{"formula": "GeSi3C3Sn", "sg": "Pm", "xc": "AM05", "N(E) within ~0.4 eV of E_F [states/eV per atom]": 0.084}
{"formula": "VTaC2", "sg": "R-3m", "case": "neutral V vacancy, 28-atom cell", "xc": "rVV10", "N(E) within ~0.4 eV of E_F [states/eV per atom]": 0.385}
{"formula": "Ga3N2As", "sg": "P3m1", "case": "Si_N center (site 1 of 2), 1/8 substitution", "xc": "DFT-PBEsol", "N(E) within ~0.4 eV of E_F [states/eV per atom]": 0.106}
{"formula": "HfTa3WC5", "sg": "Imm2", "xc": "DFT-PBE", "N(E) within ~0.4 eV of E_F [states/eV per atom]": 0.320}
{"formula": "MnFe2Pd2Ni7", "sg": "Pm", "case": "Al substituting for Ni (site 5 of 7), 7.14% Al", "xc": "DFT (LDA)", "N(E) within ~0.4 eV of E_F [states/eV per atom]": 0.881, "spin polarization P close to the Fermi level [%]": -40.23, "total magnetization of the cell [Bohr magnetons]": 27.17, "maximum atom-resolved spin moment [Bohr magnetons]": 3.362}
{"formula": "Co2Ta3Nb3S12", "sg": "P321", "xc": "LAK", "N(E) within ~0.4 eV of E_F [states/eV per atom]": 0.306}
{"formula": "fcc aluminum", "xc": "DFT-r2SCAN", "N(E) within ~0.4 eV of E_F [states/eV per atom]": 0.369}
{"formula": "B1 hafnium mononitride", "case": "C_N center, 1/16 substitution", "xc": "r2SCAN+SOC", "N(E) within ~0.4 eV of E_F [states/eV per atom]": 0.288}
{"formula": "Fe2O3 (iron(III) oxide)", "sg": "R-3c", "xc": "rSCAN", "N(E) within ~0.4 eV of E_F [states/eV per atom]": 0.366, "spin polarization P close to the Fermi level [%]": -96.63, "maximum atom-resolved spin moment [Bohr magnetons]": 0.956, "experimental value": "Fe2O3 (α, R-3c): ordered moment = 4.9 μB (for Fe, 4.2 K)"}
{"formula": "Hf4CN3", "sg": "I4/mmm", "case": "V_N^0 center (site 1 of 2), 32-site supercell", "xc": "DFT-r2SCAN", "N(E) within ~0.4 eV of E_F [states/eV per atom]": 0.276}
{"formula": "In3AlN2P2", "sg": "Cmm2", "case": "Hg_In center (site 2 of 2), 16.7% Hg-doped", "xc": "vdW-DF2", "N(E) within ~0.4 eV of E_F [states/eV per atom]": 0.159}
{"formula": "fluorite-type PtSn2", "xc": "DFT-PBEsol", "N(E) within ~0.4 eV of E_F [states/eV per atom]": 0.375}
{"formula": "Cd3SnTe4", "sg": "P4/mmm", "xc": "DFT-PBE", "remark": "doubtful", "N(E) within ~0.4 eV of E_F [states/eV per atom]": 0.255}
{"formula": "SrAl2Si2", "sg": "P-3m1", "case": "In_Si center, 1/12 substitution", "xc": "DFT-PBEsol", "N(E) within ~0.4 eV of E_F [states/eV per atom]": 0.221}
{"formula": "TiAlAs", "sg": "Fdd2", "case": "Ta_Ti center, 1 in every 8, with +2.4% equibiaxial strain parallel to (001) in the ordered crystal's frame", "xc": "DFT-r2SCAN", "N(E) within ~0.4 eV of E_F [states/eV per atom]": 0.307}
{"formula": "Ag5CuSn2", "sg": "Pm", "case": "under +0.8% of biaxial strain in the (001) plane (on the ordered crystal's own axes)", "xc": "WC", "N(E) within ~0.4 eV of E_F [states/eV per atom]": 0.263}
{"formula": "AlCu", "sg": "P-6m2", "case": "V_Al^0 center, 36-site supercell", "xc": "vdW-DF-C09", "remark": "doubtful", "N(E) within ~0.4 eV of E_F [states/eV per atom]": 0.221}
{"formula": "NbMoS3Se", "sg": "P3m1", "case": "As_Se center, 1/4 substitution", "xc": "DFT (LDA)", "N(E) within ~0.4 eV of E_F [states/eV per atom]": 0.410}
{"formula": "Sn2GeSi7", "sg": "Cm", "case": "neutral Si vacancy (site 1 of 7), 30-atom cell", "xc": "DFT-PBEsol", "remark": "doubtful: a label or description may not fit the structure that was computed", "N(E) within ~0.4 eV of E_F [states/eV per atom]": 0.229}
{"formula": "A15 V3Co", "case": "Ga_Co center, 25% Ga-doped", "xc": "PW91", "N(E) within ~0.4 eV of E_F [states/eV per atom]": 1.163}
{"formula": "W2MoN3", "sg": "Amm2", "case": "Mo_W^0 center (site 2 of 2), 30-site supercell", "xc": "LAK", "N(E) within ~0.4 eV of E_F [states/eV per atom]": 0.532}
{"formula": "WTiS2Te2", "sg": "P-6m2", "case": "Cl substituting for Te, 25% Cl", "xc": "r2SCAN+rVV10", "N(E) within ~0.4 eV of E_F [states/eV per atom]": 0.327, "spin polarization P close to the Fermi level [%]": -15.08, "total magnetization of the cell [Bohr magnetons]": 1.856, "maximum atom-resolved spin moment [Bohr magnetons]": 0.797}
{"formula": "zirconium carbosulfide MAX phase", "sg": "P63/mmc", "xc": "DFT (LDA)", "N(E) within ~0.4 eV of E_F [states/eV per atom]": 0.231}
{"formula": "YRu2Si2", "sg": "I4/mmm", "xc": "DFT-PBEsol", "N(E) within ~0.4 eV of E_F [states/eV per atom]": 0.519}
{"formula": "BaSrCoMnO5", "sg": "Pmmm", "xc": "WC", "N(E) within ~0.4 eV of E_F [states/eV per atom]": 0.483, "spin polarization P close to the Fermi level [%]": -59.27, "maximum atom-resolved spin moment [Bohr magnetons]": 3.002, "mixing enthalpy with respect to P4/mmm Sr2CoMnO5 and P4/mmm Ba2CoMnO5 [meV per atom]": 5.965}
{"formula": "Ge2SiC", "sg": "P3m1", "case": "Sb_Ge center (3-fold site), 1/18 substitution", "xc": "GFN1-xTB (tight binding)", "N(E) within ~0.4 eV of E_F [states/eV per atom]": 0.160}
{"formula": "TaNb2CN2", "sg": "P-6m2", "case": "W_Nb center, 1/8 substitution", "xc": "DFT-PBEsol", "N(E) within ~0.4 eV of E_F [states/eV per atom]": 0.335}
{"formula": "BiSbTe3", "sg": "C2/m", "xc": "DFT-PBEsol", "remark": "doubtful: it relaxed to a cell whose proportions differ from the given one's by over 8%", "N(E) within ~0.4 eV of E_F [states/eV per atom]": 0.282}
{"formula": "TaWMo", "sg": "I4mm", "case": "V_W^0 center, 27-site supercell", "xc": "DFT-PBEsol", "N(E) within ~0.4 eV of E_F [states/eV per atom]": 0.616}
{"formula": "CoAg", "sg": "P4/mmm", "xc": "WC", "N(E) within ~0.4 eV of E_F [states/eV per atom]": 1.189, "spin polarization P close to the Fermi level [%]": -76.32, "maximum atom-resolved spin moment [Bohr magnetons]": 1.829}
{"formula": "HfNbAl6", "sg": "C2/m", "case": "Sn substituting for Al (next to 8 Al, 3 Hf and 1 Nb), 1 in 18", "xc": "DFT-PBE", "N(E) within ~0.4 eV of E_F [states/eV per atom]": 0.240}
{"formula": "Pt3PdSi4", "sg": "Pm", "xc": "DFT-PBE", "N(E) within ~0.4 eV of E_F [states/eV per atom]": 0.246}